Computed values

Formula & System & Theory & Remark & Electron binding energy of occupied level 11, numbered downward from the highest with degenerate levels taken together [eV] & Electron binding energy of occupied level 12, numbered downward from the highest with degenerate levels taken together [eV] & Electron binding energy of occupied level 13, numbered downward from the highest with degenerate levels taken together [eV] & Electron binding energy of occupied level 14, numbered downward from the highest with degenerate levels taken together [eV] \\
\hline
gaseous B(NHMe)3 & name: tris(methylamino)borane & G0W0@ωB97X-D3(BJ)//ωB97X-D3(BJ) & not checked against measurements & 21.7 & 21.9 & 26.8 & 27.8 \\